Formula	Space group	Case	Functional	DOS at the Fermi level [states/eV per atom]
PtRu2GaAl2	Cmmm	on the lattice of PtNi2GaAl2	PBEsol	0.219